Simulation summary

At the r2SCAN meta-GGA level, LiBa3Nb2O5(BO3)2F [Amm2, no. 38] shows an ε∞ of 3.76, a minimum optical phonon frequency at q = 0 of 51 cm^-1, a highest phonon frequency at Γ with the non-analytical term correction of 1415 cm^-1, a frequency of the softest polar mode of 57 cm^-1 and a static birefringence of 8.49.
At the r2SCAN meta-GGA level, Zn3SiO5 [P2_1, no. 4] shows an ε∞ of 3.20, a minimum optical phonon frequency at q = 0 of 50 cm^-1, a highest phonon frequency at Γ with the non-analytical term correction of 1016 cm^-1 and an average polar-mode frequency ⟨ω⟩ of 286 cm^-1.
According to HSE06, on the structure from r2SCAN+U, Mn3TiO8 [Pm, no. 6] has an ε∞ of 6.61.
According to PBE0, Sr2ZrGeO6 [Fm-3m, no. 225] has an ε∞ of 3.89, a minimum optical phonon frequency at q = 0 of -86 cm^-1 and a highest phonon frequency at Γ with the non-analytical term correction of 852 cm^-1.
At the r2SCANh level, CdGaAlSiAs4 [Pc] shows an ε∞ of 9.61, a minimum optical phonon frequency at q = 0 of 52 cm^-1 and a highest phonon frequency at Γ with the non-analytical term correction of 416 cm^-1.
According to r2SCAN meta-GGA, Ti2GeO6 [P4_2/mnm, no. 136] has an ε∞ of 5.96, a minimum optical phonon frequency at q = 0 of -37 cm^-1 and a highest phonon frequency at Γ with the non-analytical term correction of 815 cm^-1.
At the r2SCANh level, AcScO3 [R-3c, no. 167] shows an ε∞ of 4.34, a minimum optical phonon frequency at q = 0 of -50 cm^-1 and a highest phonon frequency at Γ with the non-analytical term correction of 709 cm^-1.
According to r2SCAN meta-GGA, BaMg3GeN4 [Cm] has an ε∞ of 5.58, a minimum optical phonon frequency at q = 0 of 89 cm^-1 and a highest phonon frequency at Γ with the non-analytical term correction of 769 cm^-1.
According to HSE06, on the structure from r2SCAN+U, perovskite MnVO3 [Pnma] has an ε∞ of 6.69.
At the r2SCAN meta-GGA level, MgAl2TiN4 [Pmn2_1, no. 31] shows an ε∞ of 5.11, a minimum optical phonon frequency at q = 0 of 191 cm^-1, a highest phonon frequency at Γ with the non-analytical term correction of 888 cm^-1 and an average polar-mode frequency ⟨ω⟩ of 554 cm^-1.
At the r2SCAN meta-GGA level, Li2CaGe2Te4 [R-3m] shows an ε∞ of 11.54.
At the r2SCAN meta-GGA level, barium dititanate (BaTi2O5) [Cmcm, no. 63] shows an ε∞ of 5.47, a minimum optical phonon frequency at q = 0 of -94 cm^-1 and a highest phonon frequency at Γ with the non-analytical term correction of 756 cm^-1.